First-principles data

When rhombohedral Hf₃Fe₄Al (No. 166) is calculated with PBEsol+DMFT, the largest screened d-shell local moment in the paramagnetic phase is 0.252 Bohr magnetons, the largest instantaneous d-shell magnetic moment is 1.656 Bohr magnetons and the quasiparticle mass enhancement 1/Z is 1.338. We ran PBEsol+DMFT on tetragonal Ti₂RuNiBi₂ (No. 122) (on the lattice of Ti2RuNiSb2) and found that its largest screened d-shell local moment in the paramagnetic phase is 0.000 Bohr magnetons and its largest instantaneous d-shell magnetic moment is 1.611 Bohr magnetons. When hcp nickel (No. 194) (+1.5% uniaxial strain along [0001]) is calculated with PBEsol+DMFT, the largest screened d-shell local moment in the paramagnetic phase is 0.328 Bohr magnetons, the largest instantaneous d-shell magnetic moment is 1.041 Bohr magnetons and the quasiparticle mass enhancement 1/Z is 2.281. We ran PBEsol+DMFT on MnNi5Al (P4/mmm) (remark: not the ground state) and found that its largest screened d-shell local moment in the paramagnetic phase is 3.068 Bohr magnetons and its largest instantaneous d-shell magnetic moment is 3.349 Bohr magnetons. We ran PBEsol+DMFT on TiPt2Al (P4/mmm) (-1% biaxial strain in the (001) plane) and found that its largest screened d-shell local moment in the paramagnetic phase is 0.278 Bohr magnetons, its largest instantaneous d-shell magnetic moment is 1.633 Bohr magnetons and its quasiparticle mass enhancement 1/Z is 1.195. We ran PBEsol+DMFT on orthorhombic Li₄CoN₂ (No. 71) and found that its largest screened d-shell local moment in the paramagnetic phase is 2.756 Bohr magnetons and its largest instantaneous d-shell magnetic moment is 2.854 Bohr magnetons. When rhombohedral CuGeF₆ (No. 148) (on the lattice of CuSiF6) is calculated with PBEsol+DMFT, the largest screened d-shell local moment in the paramagnetic phase is 0.958 Bohr magnetons and the largest instantaneous d-shell magnetic moment is 0.981 Bohr magnetons. When tetragonal Ti₄AuAl₃ (No. 123) is calculated with PBEsol+DMFT, the largest screened d-shell local moment in the paramagnetic phase is 0.334 Bohr magnetons, the largest instantaneous d-shell magnetic moment is 1.689 Bohr magnetons and the quasiparticle mass enhancement 1/Z is 1.327. When Sc4Mn2Fe2Si3Ge (Pm) (-1.5% biaxial strain in the (010) plane) is calculated with PBEsol+DMFT, the largest screened d-shell local moment in the paramagnetic phase is 2.659 Bohr magnetons and the largest instantaneous d-shell magnetic moment is 3.068 Bohr magnetons. When tetragonal Y₂Ni₄AlSi₃ (No. 115) (+1.6% biaxial strain in the (001) plane) is calculated with PBEsol+DMFT, the largest screened d-shell local moment in the paramagnetic phase is 0.077 Bohr magnetons, the largest instantaneous d-shell magnetic moment is 1.006 Bohr magnetons and the quasiparticle mass enhancement 1/Z is 1.142. When cubic TiRu₂Ga (No. 225) (on the lattice of TiCo2Ga) is calculated with PBEsol+DMFT, the largest screened d-shell local moment in the paramagnetic phase is 0.083 Bohr magnetons, the largest instantaneous d-shell magnetic moment is 1.434 Bohr magnetons and the quasiparticle mass enhancement 1/Z is 1.100. We ran PBEsol+DMFT on cubic nickel germanate (No. 227) (+3% uniaxial strain along [110], other dimensions held) and found that its largest screened d-shell local moment in the paramagnetic phase is 1.882 Bohr magnetons and its largest instantaneous d-shell magnetic moment is 1.914 Bohr magnetons.